Formula, Case, Functional, Remark, Segregation energy from its most stable site in bulk Ir (negative if bound) [eV]
C interstitial at the asymmetric Σ75 (3 -4 0)/(2 -11 10) grain boundary in fcc Ir (misorientation 52.2°), "site ranked 145 of 160 by stability with a machine-learned interatomic potential (1 = most stable), 0.9 solute atoms/nm²", DFT-PBEsol, not checked against measurements; it moved off that site as it relaxed, -1.19
S diffusion along the coincidence interface of Ir(111) with two sheets of graphene, "matched at 13:16 surface cells, rotated by 13.9°, graphene strained by -0.5% and -0.5%", RPBE+D4, the same calculation in r2SCAN missed its lab check; an idealized interface, -3.40